Computed values

transition-state theory on optB88-vdW//r2SCAN+rVV10 gives the reaction MoOF4 → MoOF3* + F* on clean (110) facet of W (1.13 nm² supercell, gas pressure 10 Pa) (remark: r2SCAN+rVV10 missed its lab check on sticking probabilities; a lower path may exist; other bonds change too; the adsorbed molecule has a nearly broken bond; with estimated vibrations) a log10 of the net rate per site in s⁻¹, ignoring competing reactions (150 °C) of 4.3, a log10 of the net rate per site in s⁻¹, ignoring competing reactions (250 °C) of 4.2, a log10 of the net rate per site in s⁻¹, ignoring competing reactions (350 °C) of 4.2 and a log10 of the net rate per site in s⁻¹, ignoring competing reactions (450 °C) of 4.0.

LC-ωPBE-D3(BJ)/SMD//B3LYP-D4 predicts that the aqueous cleavage of the Si-N bond of Si(OH)3-NHSiH3 (a cluster model of silicon nitride) by HO2⁻ (keeping its O-O bond) (3 further explicit waters, etchant at 1 mol/L, associative path) (remark: this method missed its lab check; ωB97M-V's Si-N barriers are far below those from measured etch rates) has a Gibbs energy barrier at 25 °C (largest rise from the reactants or any minimum reached first) of 51.8 kJ/mol and a log10 of the Eyring rate per bond in s⁻¹ (25 °C, 1 mol/L of etchant) of 3.7.

r2SCAN-D4//ωB97X-D3(BJ) gives the gas-phase dissociative electron attachment e⁻ + AlH2(tBu) → AlH2⁻ + tBu (remark: not checked against measurements) a thermochemical threshold energy at 0 K of 1.61 eV.

r2SCAN+rVV10 gives Cr(CO)6 adsorbed on bare Ir(111) (coverage 0.98 per nm², intact) (remark: at best metastable, as a reacted form is lower in r2SCAN+rVV10) a deformation energy of the surface of 0.00 eV, a deformation energy of the adsorbate of 0.02 eV, an interaction energy of the deformed adsorbate and surface of -0.57 eV and a nonlocal dispersion term of the adsorption energy of -0.48 eV.

TASK on r2SCAN geometries gives the I2 stacking fault on (0001) in AlN (space group P63mc) (under 2% tensile biaxial strain in the plane, repeated every 49 Å) (remark: not checked against measurements) a computed band gap narrowing of 0.532 eV, a valence band edge relative to the perfect crystal's of 0.100 eV and a conduction band edge relative to the perfect crystal's of -0.432 eV.

PBE0-D3(BJ)//ωB97X-D3(BJ) predicts that dissociative electron ionisation of an isolated HNiPr<sub>2</sub> molecule into CH<sub>3</sub>CHNHCH(CH<sub>3</sub>)<sub>2</sub>⁺, neutral CH<sub>3</sub> and 2 outgoing electrons (parent molecule: diisopropylamine) has a thermochemical threshold energy at 0 K of 8.44 eV.

DFT (r2SCAN) gives a Zn atom (with a share of the trapped electrons; neighbours O at 2.02, 2.04 and 2.05 Å; nearest metal In at 2.52 Å; 3.48 Å from the defect) at interstitial H (charge -1; as a hydroxyl; nearest metals Zn at 2.6 Å, Ga at 2.7 Å, In at 2.7 Å, Zn at 2.8 Å and Ga at 2.8 Å) in InGaZnO<sub>4</sub> in the amorphous phase (remark: not checked against measurements; a learned potential made the glass; metals trap two of the electrons, and in HSE06 such forms are almost never as stable as charge +1; without the cell's charged background, about 0.2 eV higher per unit of positive charge; with the core hole its sign may differ) an initial-state Zn 1s binding-energy shift (relative to its element's mean in the defect-free film) of 0.96 eV and an initial-state Zn 1s binding-energy shift (relative to the same atom without the defect) of 0.52 eV.

r2SCAN+rVV10 gives a neutral Sc atom on Ga's site in H-covered 2×2 GaN(0001) with adsorbed N adatoms (1.05 nm² supercell) (remark: this method missed its lab check) a segregation energy from the fifth atomic layer to the top atomic layer (a covered site) (negative if favourable) of 0.73 eV, a segregation energy from the fifth atomic layer to the top atomic layer (a site that bears an adatom) (negative if favourable) of -0.75 eV and a segregation energy from the fifth atomic layer to the third atomic layer (negative if favourable) of -0.64 eV.

rev-vdW-DF2 + harmonic transition-state theory gives outdiffusion of hydrogen at the ScSi(010) surface with Sc termination (axes c < a < b, 1.7 H atoms/nm², from its most stable site 2.15 to 4.3 Å deep to that up to 2.15 Å deep, no tunneling) (remark: not checked against measurements; run without spin, though it may be magnetic) a log10 of the rate constant in s⁻¹ (200 °C) of 3.1, a log10 of the rate constant in s⁻¹ (300 °C) of 4.8 and a log10 of the rate constant in s⁻¹ (400 °C) of 6.1.

ωB97M-V/C-PCM//B3LYP-D4 with no outer waters predicts that the complex-formation step [Co(H<sub>2</sub>O<sub>2</sub>)(O<sub>2</sub>)(H<sub>2</sub>O)<sub>4</sub>]⁺ + HO<sub>2</sub>⁻ → [Co(HO<sub>2</sub>)(H<sub>2</sub>O<sub>2</sub>)(O<sub>2</sub>)(H<sub>2</sub>O)<sub>3</sub>] + H<sub>2</sub>O in aqueous medium (ligand, in any protonation state: peroxide) (remark: the same calculation in ωB97M-V/SMD missed its lab check; a ligand is largely a radical, so the oxidation state is only formal) has a log10 of the binding constant at 25 °C of 17.3.

HSE06-D3(BJ)//r2SCAN+rVV10 with a ωB97M-V cluster correction gives the etch step (*O)3Si(CH3) + HF(g) + NH3(g) → (*O)3SiF + CH4(g) + NH3(g) (HF replacing CH3, with NH3 as the proton's relay) on amorphous SiO<sub>2</sub> functionalized with Si-CH<sub>3</sub> at 4.1 groups per nm² (scission of the 1.84 Å bond at the Si with starting bonds Si-O 1.61, 1.64, 1.66 Å and Si-C 1.84 Å, in-plane cell area 1.45 nm²) (remark: r2SCAN+rVV10 missed its lab check on barriers; a higher saddle may lie on the way; may include the release of crowding strain; one patch of a glass that a learned potential made; one site of one small amorphous model; the saddle covers only a later part of the step) an activation barrier (from the adsorbed state) of 1.85 eV and a transition-state energy (relative to the separated reactants) of 0.78 eV.

PBE0-D3(BJ) on r2SCAN+rVV10 geometries predicts that one triplet O2 molecule in OSG network (SiCOH) of composition Si<sub>22</sub>C<sub>22</sub>O<sub>33</sub>H<sub>66</sub> with as many CH3 groups as silicon atoms (lowest-energy interstitial site of one cell, centre 2.17 Å from the nearest pristine host atom, shortest contact with the host O···H 2.57 Å) (remark: not checked against measurements; the glass is a bond-switching model; the search can miss sites where the gas takes an electron or reacts) has a solution energy (from the free gas, negative if bound) of -0.12 eV.

optB88-vdW//r2SCAN+rVV10 predicts that the reaction MoO2Br2 → MoO2Br* + Br* at a full inhibitor layer of bis(dimethylamino)dimethylsilane (bound by SiMe2(NMe2)2 → SiC6H17N2* + ½ H2; 2.0 per nm²), less one molecule per cell, on clean (110) facet of Mo (surface cell area 1.54 nm²) (remark: not checked against measurements; an unconfirmed saddle) has a transition-state energy (relative to the separated reactants) of -5.12 eV and an activation barrier (from the adsorbed state) of 0.43 eV.

PBEsol ΔSCF on r2SCAN+rVV10 geometries gives a B atom (bonded to 4 H, and to Si of the surface) of intact adsorbed BH3 on H-terminated Si(100)-(2×1) (one H per dimer atom) (surface concentration Γ = 0.85 nm⁻²) (remark: its lab check passed, but had no case like this) a core-level B 1s binding energy (from the vacuum level of the adsorbate-free surface, calibrated to one measured line) of 193.14 eV.

CCSD(T)//ωB97X-D3(BJ) predicts that the gas-phase dissociative electron attachment e⁻ + GeMeF3 → GeF3⁻ + CH3 (remark: not checked against measurements) has a thermochemical threshold energy at 0 K of 0.00 eV.

r2SCAN-D4/SMD//B3LYP-D4 gives water-induced Si–Ge bond scission in aqueous SiH(SiH<sub>3</sub>)<sub>2</sub>-GeH<sub>3</sub> (a molecular model of SiGe) (extra explicit H2O: 3, medium: pure water, mechanism: direct with no adduct) (remark: this method missed its lab check; in ωB97M-V/SMD it lies below a neighboring minimum, so is no barrier from that side) a Gibbs energy of the second transition state relative to the separated reactants (H transfer, 25 °C) of 124.7 kJ/mol.